Simulation summary

According to r²SCAN+U, Ca4Mn4ScO11 [P1] has a magnetic moment of 0.00 μB per atom.
At the r²SCAN level, CsCoFeO4 [P63] shows a magnetic moment of 0.00 μB per atom.
According to GGA-PBE, Pt5Sn2 [P4/mmm] has a magnetic moment of 0.00 μB per atom.
At the r²SCAN+rVV10 level, Sr2Cu2PdO4Cl2 [I4/mmm] shows a magnetic moment of 0.00 μB per atom.